{"formula": "polar orthorhombic (Pca21) HfO₂ with Y on 6.25% of the cation sites and compensating vacancies on 1.56% of the O sites", "case": "film constrained in plane to the (111) net of the polar phase, biaxially strained by +3%, own lowest-energy orientation, alloy modeled by one Hf₃₀Y₂O₆₃ SQS", "xc": "r2SCAN+rVV10", "average Bader charge of Y [e]": 2.25, "average Bader charge of Hf [e]": 2.73, "average Bader charge of O [e]": -1.37}